DFT results

[RPBE//rev-vdW-DF2] CH3CHC adsorbed on Mo/N-terminated β-Mo2N(001) (remark: the same calculation in rev-vdW-DF2 missed its lab check): formation energy relative to CH4(g) and H2(g) = 2.80 eV
[r2SCAN+rVV10//rev-vdW-DF2] adlayer of cod on Al-terminated θ-CuAl2(001), 1.46 nm² cell, cod: 1,5-cyclooctadiene (remark: not checked against measurements; the surface itself rearranges; a forced packing, past saturation): integral adsorption energy per adsorbate at 4.1 nm⁻² (negative if bound) = -0.45 eV, integral adsorption energy per adsorbate at 4.8 nm⁻² (negative if bound) = 0.66 eV
[LC-ωPBE-D3(BJ)/SMD//B3LYP-D4 with no outer waters] the aqueous conversion of [CaF(H2O)7]⁺ (dodecahedral, singlet) to [CaF(H2O)6]⁺ (pentagonal bipyramidal, singlet), balanced by liquid water (remark: not checked against measurements): standard Gibbs energy change at 25 °C = -7.6 kJ mol⁻¹
[LAK on r2SCAN geometries] amorphous In-Ga-Zn oxide (In:Ga:Zn = 1:2:1), metal atom (of those within 4 Å) whose 1s level changes most at interstitial H (charge +1) (remark: such values missed their lab check; a learned potential made the glass; some sites include a lasting rearrangement of the glass): ⁶⁷Zn QCC magnitude (C_Q), avg. of 5 sites where the metal is Zn = 24.1 MHz, ⁶⁷Zn C_Q magnitude (min of 5 Zn sites) = 18.5 MHz, maximum magnitude of the ⁶⁷Zn quadrupolar coupling constant C_Q over 5 sites where that atom is Zn = 30.5 MHz, 1σ spread in the magnitude of C_Q(⁶⁷Zn) across 5 Zn sites = 5.2 MHz, ⁷¹Ga nuclear quadrupole coupling constant C_Q (mean absolute value, 5 sites with Ga in that position) = 19.1 MHz, lower end of the range of unsigned ⁷¹Ga quadrupole couplings C_Q at 5 such gallium sites = 11.9 MHz
[harmonic transition-state theory on optB88-vdW//rev-vdW-DF2] Ta(NH2)Cl3* isomerization to Ta(HCl)(NH)Cl2* on ε-TaN(10-11) (N termination) (remark: the same calculation in rev-vdW-DF2 missed its lab check on barriers): log10 k_fwd (s⁻¹) at 200 °C = -4.5, log10 k_fwd (s⁻¹) at 300 °C = -1.3, log10 k_fwd (s⁻¹) at 400 °C = 0.9, log10(k_−1/s⁻¹), reverse step, T = 300 °C = 6.7
[r²SCAN] As dangling bond (backed by one As, one Ga and one In) with S in place of the As near the interface of Al2O3 on As-terminated In0.5Ga0.5As(001), 0.9 Å into the In0.5Ga0.5As from its upper (001) interface with Al2O3, arsenic-terminated (interface 1) (remark: one site in one model; one charge is only metastable; the same calculation in HSE06 missed its lab check): trap energy ET − EV for the 0/-1 transition, with respect to the In0.5Ga0.5As valence band = 0.46 eV
[LAK on r2SCAN geometries] amorphous In-Ga-Zn-O (In:Ga:Zn = 3:1:1), Ga atom (bonded to 4 O; 3.13 Å from the defect) at interstitial H (charge +1; as a hydroxyl; nearest metals Zn at 2.4 Å, Zn at 2.4 Å, In at 2.6 Å, Zn at 2.8 Å and Zn at 2.9 Å) (remark: such values missed their lab check; a learned potential made the glass): ⁷¹Ga C_Q = 15.5 MHz
[HISS] alpha-Al2O3 in R-3c, interstitial C, net spin 0 μB at charge +2 and 1 μB at charge +1, in a metastable form at charge +2 (remark: the same atoms are lower as another defect; one charge is never the lowest (negative U)): offset ΔQ of the potential energy curve minima for charge states +2 and +1 = 3.41 amu^½ Å, largest single-atom relaxation between charge states +2 and +1 = 0.55 Å
[HISS] amorphous In-Ga-Mg-O (In:Ga:Mg = 1:1:1) (remark: a learned potential made the glass; not checked against measurements; larger cells give narrower gaps): calculated band gap with tail states = 3.87 eV
[CCSD(T)//ωB97X-D3(BJ)] gas-phase ion-pair formation e⁻ + GaCpMe → GaMe⁺ + Cp⁻ + e⁻ (remark: not checked against measurements): thermodynamic threshold energy at 0 K = 7.32 eV
[B3LYP-D4/C-PCM with no outer waters] aqueous [In(NH2OH)3(H2O)3]³⁺, octahedral, singlet, ligand bound by 3 O on N, protonated at amine N ×3; ligand, in any protonation state: hydroxylamine: bond length from In to the ligand's O on N = 2.172 Å, length of the shortest In–OH₂ bond = 2.216 Å, longest In–OH2 bond length = 2.223 Å
[HSE] one F atom replacing one O atom in a-InGaZnO4 cooled at a rate of 3 K ps⁻¹, O site, original bond lengths Ga–O 1.90 Å, Zn–O 1.92 and 2.01 Å, In–O 2.30 Å (remark: a learned potential made the glass; not checked against measurements; one site in one model): O-vacancy filling reaction energy vs. ½F2 (q_empty = 0, q_filled = +1, EF at CBM, favorable below zero) = -4.15 eV, O-vacancy filling reaction energy vs. ½F2 (q_empty = +2, q_filled = +1, EF at CBM, favorable below zero) = -3.97 eV